r2SCAN run on NiPt3Fe4 in P4/mmm, Cu substitutional on Pt (site 2 of 2), with 16.7% copper finished: mean distance from the doped site to its 12 nearest neighbours = 2.657 Å, change in volume per atom = -1.874 %
PBEsol run on SnMnFe2N in P4/mmm, Ga substitutional on Sn, with 12.5% gallium (remark: doubtful) finished: mean distance from the doped site to its 12 nearest neighbours = 2.627 Å
r2SCAN run on gamma′-Co3Ti, Ga substitutional on Co, sublattice concentration 1/24 (remark: doubtful: the cells may differ in a second way, such as a distortion that only some of them made, so their differences needn't come from the stated change) finished: mean distance from the doped site to its 12 nearest neighbours = 2.585 Å, change in volume per atom = 0.760 %
PBEsol run on rhombohedral lanthanum aluminum oxide in R-3c, vanadium substitutional on La, sublattice concentration 1/8 (remark: doubtful: the result may have an error that comes from the set-up or the analysis) finished: mean distance from the doped site to its 12 nearest neighbours = 2.536 Å
r2SCAN run on Ag3Pt in Pm-3m, Fe substitutional on Ag, with 16.7% iron finished: mean distance from the doped site to its 12 nearest neighbours = 2.840 Å, change in volume per atom = -2.890 %
r2SCAN run on RhNb in P2/m, Ti substitutional on Nb (site 1 of 2), sublattice concentration 1/12 finished: mean distance from the doped site to its 12 nearest neighbours = 2.792 Å, change in volume per atom = 0.143 %
r2SCAN run on Zn3Cu2Au3 in P-62m, Pd substitutional on Au, sublattice concentration 1/9 finished: mean distance from the doped site to its 12 nearest neighbours = 2.704 Å, change in volume per atom = -0.861 %
r2SCAN run on Y4InSnC2 in P-6m2, Si substituting for In, 1 in 4 (remark: doubtful: the result may have an error that comes from the set-up or the analysis) finished: mean distance from the doped site to its 12 nearest neighbours = 3.500 Å
r2SCAN run on Fe5Al8 in I-43m, Sn substituting for Fe (12-fold site), 1 in 10 finished: mean distance from the doped site to its 12 nearest neighbours = 2.839 Å, change in volume per atom = 4.980 %
r2SCAN run on CoFe5Mn2 in P3m1, Zn substitutional on Mn (next to 6 Fe and 6 Mn), with 12.5% zinc (remark: doubtful: the cells may be in different spin or electronic states, so their differences needn't come from the stated change) finished: mean distance from the doped site to its 12 nearest neighbours = 2.623 Å
r2SCAN run on ordered In0.5Ga0.5Sn in P4/mmm, Zn substitutional on Ga, sublattice concentration 1/8 (remark: doubtful: the cells may differ in a second way, such as a distortion that only some of them made, so their differences needn't come from the stated change) finished: mean distance from the doped site to its 12 nearest neighbours = 3.183 Å, change in volume per atom = -0.364 %
r2SCAN run on ThSi2-type yttrium disilicide in I41/amd, Ta substitutional on Y, with 25% tantalum finished: mean distance from the doped site to its 12 nearest neighbours = 3.008 Å, change in volume per atom = -1.489 %
r2SCAN run on CuAu I, Pt substitutional on Cu, sublattice concentration 1/16 finished: mean distance from the doped site to its 12 nearest neighbours = 2.781 Å, change in volume per atom = 1.060 %
r2SCAN run on SrY2Sn9 in P4/mmm, In substituting for Sn (site 1 of 4), 1 in 18 finished: mean distance from the doped site to its 12 nearest neighbours = 3.397 Å, change in volume per atom = -0.190 %
r2SCAN run on Fe4Co in P-3m1, Ni substituting for Fe (site 3 of 4), 4.17% Ni (remark: doubtful: the cells may be in different spin or electronic states, so their differences needn't come from the stated change) finished: mean distance from the doped site to its 12 nearest neighbours = 2.423 Å
r2SCAN run on zeta′-SnAu5, Ga substitutional on Au (next to 9 Au and 3 Sn), sublattice concentration 1/20 finished: mean distance from the doped site to its 12 nearest neighbours = 2.942 Å, change in volume per atom = 0.057 %
PBEsol run on In in I4/mmm, Au substituting for In, 1 in 32 finished: mean distance from the doped site to its 12 nearest neighbours = 3.205 Å, change in volume per atom = -1.302 %
r2SCAN run on 9R-barium ruthenium trioxide, Ca substitutional on Ba (site 2 of 2), sublattice concentration 1/6 (remark: doubtful: the result may have an error that comes from the set-up or the analysis) finished: mean distance from the doped site to its 12 nearest neighbours = 2.853 Å
r2SCAN run on Hg3Ta in Pm-3m, Pb substitutional on Hg, with 16.7% lead finished: mean distance from the doped site to its 12 nearest neighbours = 3.084 Å, change in volume per atom = 3.783 %
r2SCAN run on Al2Zn4Ag3 in C2/m, Pt substitutional on Ag (next to 2 Ag, 4 Al and 6 Zn), sublattice concentration 1/12 finished: mean distance from the doped site to its 12 nearest neighbours = 2.756 Å, change in volume per atom = -1.192 %
PBEsol run on BaTiO3 in C2221, Gd substituting for Ba (site 1 of 2), 1 in 6 (remark: doubtful: the result may have an error that comes from the set-up or the analysis) finished: mean distance from the doped site to its 12 nearest neighbours = 2.787 Å
r2SCAN run on L12 InAg3, Al substitutional on Ag, sublattice concentration 1/24 finished: mean distance from the doped site to its 12 nearest neighbours = 2.940 Å, change in volume per atom = -0.126 %
r2SCAN run on strontium metagermanate (SrGeO3) in Pm-3m, Ta substitutional on Sr, sublattice concentration 1/8 (remark: doubtful: the result may have an error that comes from the set-up or the analysis) finished: mean distance from the doped site to its 12 nearest neighbours = 2.530 Å
r2SCAN run on Ca3NTe in R-3m, Br substitutional on Te, sublattice concentration 1/7 (remark: doubtful: the result may have an error that comes from the set-up or the analysis) finished: mean distance from the doped site to its 12 nearest neighbours = 3.393 Å
r2SCAN run on keithconnite (Pd20Te7), N substitutional on Te (12-fold site), sublattice concentration 1/7 finished: mean distance from the doped site to its 12 nearest neighbours = 3.026 Å, change in volume per atom = -0.180 %
r2SCAN run on SnIn2Mg9 in P4/mmm, Ag substitutional on Mg (site 1 of 4), sublattice concentration 1/36 finished: mean distance from the doped site to its 12 nearest neighbours = 3.112 Å, change in volume per atom = -0.619 %
r2SCAN run on VCo3 in Pm-3m, Ti substituting for V, 1 in 8 (remark: doubtful: the cells may be in different spin or electronic states, so their differences needn't come from the stated change) finished: mean distance from the doped site to its 12 nearest neighbours = 2.494 Å